Calculated properties

[LDA] MgHgTe2 (I-42d), at 1 GPa: calculated minimum vertical band gap = 0.651 eV
[PET-OMAD-S+D3(BJ) (machine-learned potential)] Li₂HfBr₆ (P3̄1m, No. 162) (remark: without LO-TO splitting): highest Γ-point phonon frequency = 297 1/cm
[PET-OMat-S (machine-learned potential)] ZrNb3C3 (R3m): enthalpy of formation = -0.54 eV per atom
[r2SCAN] PtIn₂ (Fm3̄m, No. 225), +2.4% (111) biaxial strain: lowest optical phonon frequency at Γ (imaginary shown as negative) = 123.1 1/cm
[MACE-MPA-0 (machine-learned potential)] SrNb₂Si₂C (P4/mmm, No. 123): enthalpy of formation = -0.45 eV per atom
[r2SCAN] chalcopyrite CuBS₂, uniaxially strained by +1% along [110], zero transverse strain: static dielectric constant = 9.1
[rVV10] Mg₃BN₃ (P6₃/mmc, No. 194), -1.5% (0001) biaxial strain: calculated minimum vertical band gap = 1.463 eV
[r2SCAN] Zn₃HgSe₄ (Cm, No. 8): mean interatomic distance between zinc and its 4 nearest neighbouring atoms = 2.473 angstrom, mean interatomic distance between mercury and its 4 nearest neighbouring atoms = 2.631 angstrom
[HSE06] In₄Sn₂TeS (I4̄, No. 82): calculated band gap = 0.17 eV
[r2SCAN] Mg₄SSe₃ (Pm3̄m, No. 221), under uniaxial strain of -0.8% in the [110] direction: mass density = 3.879 g/cm^3, mean nearest-neighbour (NN) spacing = 2.691 angstrom, shortest Mg nearest-neighbour distance = 2.691 angstrom, largest Mg–ligand distance in the first coordination shell = 2.705 angstrom, average transverse strain = 0.170 %
[PBEsol+DMFT] Nb2MoIn9 (Fmmm): largest long-lived d-shell local moment in the paramagnetic state = 0.695 μ_B, largest instantaneous d-electron local moment = 1.931 μ_B, effective mass enhancement = 1.491
[PBEsol+SOC] Li₂ReCl₆ (R3̄, No. 148): maximum local spin moment = 2.203 μ_B, highest atom-resolved orbital moment m_L in absolute value = 0.077 μ_B
[r2SCAN] NiAu₂CuSn₂ (Immm, No. 71), under uniaxial strain of +0.75% in the [001] direction: volume per atom = 17.6 A^3/atom
[TASK] InAlO₃ (R3m, No. 160): average electron effective mass = 0.33 m₀
[HSEsol] LiCuGa₂Se₃S (P1, No. 1): volume per atom = 21.1 A^3/atom
[HSE06] Nb3Ru6MnFe2 (Immm): net magnetic moment μ = 1.22 μ_B/atom
[PBEsol+SOC] HfWZn4 (F-43m): D(E) averaged from about 0.2 eV below to about 0.2 eV above E_F = 0.508 states/eV per atom
[PET-OMAD-S (machine-learned potential)] BaTeSe2 (P4mm), +2% biaxial strain in the (001) plane: E_strain = 8.360 meV per atom, mean in-plane stress (negative in compression) = 2.087 GPa
[PBEsol] CoNi₃Cu₂Sn₂ (Fmmm, No. 69), P = 6 GPa: D(E) averaged from about 0.2 eV below to about 0.2 eV above E_F = 0.428 states/eV per atom
[rev-vdW-DF2] HfGeS₂ (R3̄m, No. 166): lowest optical phonon frequency at Γ (imaginary shown as negative) = 38.94 1/cm
[PBEsol] TiNiSi (P4/nmm, No. 129): D(E) averaged from about 0.2 eV below to about 0.2 eV above E_F = 0.545 states/eV per atom, Voigt–Reuss–Hill shear modulus = 95.11 GPa, VRH Young's modulus = 242.0 GPa, elastic constant C11 = 267.4 GPa, elastic constant C12 = 117.3 GPa, elastic constant C13 = 122.0 GPa
[HSE06] AlB2P2As (Imm2), at 7.5 GPa: volume per atom = 14.1 A^3/atom
[HSE06] CdB2O4 (Cccm): compression modulus = 130 GPa
[HSE06+D3] ScSeF (C2/m), +1.5% biaxial strain in the (001) plane: calculated minimum vertical band gap = 2.767 eV, E_strain = 2.801 meV per atom, mean in-plane stress (negative in compression) = 1.816 GPa
[PET-MAD-S 1.6 (machine-learned potential)] Cu₂In₂Sn (P3̄m1, No. 164): elastic constant C44 = 8.23 GPa, Poisson's ratio from the Hill-averaged bulk and shear moduli = 0.405, polycrystalline P-wave velocity = 3.327 km/s, S-wave velocity of the polycrystalline material = 1.327 km/s, θ_D from elastic constants = 165.1 K
[MACE-MPA-0 (machine-learned potential)] 2H-BaNiO₃ (P6₃/mmc, No. 194), +1.5% (101̄0) biaxial strain: E_strain = 4.224 meV per atom, mean in-plane stress (negative in compression) = 3.254 GPa
[optB88-vdW] Pb2CdSnTe4 (P4mm), -2.4% biaxial strain in the (110) plane: volume per atom = 32.8 A^3/atom
[PBEsol+DMFT] LaTi₂MgC (P4/mmm, No. 123): largest long-lived d-shell local moment in the paramagnetic state = 0.359 μ_B, largest instantaneous d-electron local moment = 1.641 μ_B, effective mass enhancement = 1.277
[rev-vdW-DF2] HfZrAg₁₀ (I4/mmm, No. 139) (remark: doubtful: it includes the strain energy of another functional's geometry): enthalpy of formation = 0.00 eV per atom
[r2SCAN] ZrNbC₂ (R3m, No. 160): enthalpy of formation = -0.62 eV per atom
[r2SCAN] full-Heusler MnCo₂Al, (001) plane strained biaxially by +1.6%, remaining dimensions unchanged: net magnetic moment μ = 1.06 μ_B/atom [measured: unstrained MnCo2Al (Fm-3m): saturation moment per atom = 1 μB]
[rev-vdW-DF2] ZrIrCoAl (F4̄3m, No. 216): volume per atom = 15.0 A^3/atom